AcScPd2Ga2 (space group P-3m1) by DFT-r2SCAN -> real part of the dielectric function at 633 nm -2.3, imaginary permittivity ε″ at 633 nm 10
La2Au6Si3 (space group P-62m) by DFT-r2SCAN -> real part of the dielectric function at 633 nm -2.2, imaginary permittivity ε″ at 633 nm 13
tetragonal Sc$_{2}$PtIn$_{8}$ (space group P4/mmm, no. 123) by DFT-r2SCAN -> real part of the dielectric function at 633 nm -8.0, imaginary permittivity ε″ at 633 nm 28
tetragonal Ag$_{2}$Zn$_{9}$Al (space group P4/mmm, no. 123) by DFT-r2SCAN -> real part of the dielectric function at 633 nm -32, imaginary permittivity ε″ at 633 nm 12
tetragonal Hf$_{3}$Zn$_{2}$Al (space group P4/mmm, no. 123) by DFT-r2SCAN -> real part of the dielectric function at 633 nm -0.65, imaginary permittivity ε″ at 633 nm 20
orthorhombic NiRh$_{2}$Se$_{2}$ (space group Ibam, no. 72) by DFT-r2SCAN -> real part of the dielectric function at 633 nm -3.4, imaginary permittivity ε″ at 633 nm 28
monoclinic AuGeTe$_{4}$ (space group C2/m, no. 12) by r2SCAN+rVV10 -> real part of the dielectric function at 633 nm -26, imaginary permittivity ε″ at 633 nm 16
ZnSc2Te4 (space group Fd-3m) by r2SCAN+rVV10 -> real part of the dielectric function at 633 nm 16, imaginary permittivity ε″ at 633 nm 10
cubic Ho$_{6}$Mn$_{23}$ (space group Fm$\bar{3}$m, no. 225) by DFT-r2SCAN -> real part of the dielectric function at 633 nm -0.06, imaginary permittivity ε″ at 633 nm 22
tetragonal MgPd$_{12}$In$_{3}$ (space group P4/mmm, no. 123) by DFT-r2SCAN -> real part of the dielectric function at 633 nm -8.0, imaginary permittivity ε″ at 633 nm 26
cubic PdGa$_{2}$ (space group Fm$\bar{3}$m, no. 225) by DFT-r2SCAN -> real part of the dielectric function at 633 nm -14, imaginary permittivity ε″ at 633 nm 7.5
orthorhombic MgCu$_{5}$In$_{7}$ (space group Imm2, no. 44) by DFT-r2SCAN -> real part of the dielectric function at 633 nm -28, imaginary permittivity ε″ at 633 nm 23
tetragonal Ca$_{2}$Ni$_{3}$IrSi$_{4}$ (space group P$\bar{4}$m2, no. 115) by DFT-r2SCAN -> real part of the dielectric function at 633 nm -5.3, imaginary permittivity ε″ at 633 nm 16
Sc3ZrCu2 (space group P4mm) by DFT-r2SCAN -> real part of the dielectric function at 633 nm -3.9, imaginary permittivity ε″ at 633 nm 18
monoclinic La$_{2}$RhZn (space group P2/m, no. 10) by DFT-r2SCAN -> real part of the dielectric function at 633 nm 0.95, imaginary permittivity ε″ at 633 nm 21
Ni3CuZn4 (space group I4/mmm) by DFT-r2SCAN -> real part of the dielectric function at 633 nm -7.3, imaginary permittivity ε″ at 633 nm 12